Calculations on CoTc3(10-10) surface in P63/mmc with r2SCAN yield an E_surf of 2.72 J/m2. Calculations on Ga2BeSi2O8(211) surface in I41/acd with r2SCAN yield an E_surf of 1.48 J/m2. Calculations on InCuPtNi(110) surface in Pmmm (non-spin-polarized) with r2SCAN yield an E_surf of 1.56 J/m2. Calculations on Hg2Pd9Ca(301) surface in Fmmm with r2SCAN yield an E_surf of 1.14 J/m2. With r2SCAN, we obtain for ScZn2SbO6(11-20) surface in R3 an E_surf of 1.52 J/m2. Calculations on Ti4N5(001) surface in I4/m with r2SCAN yield an E_surf of 1.28 J/m2. With r2SCAN, we obtain for Zn3Au6Cu6Pd(001) surface in P4/mmm an E_surf of 0.88 J/m2. Calculations on the (102) surface of Na4Li3Ba8AgTe8F8 in P-42m with r2SCAN+rVV10 yield an E_surf of 0.62 J/m2.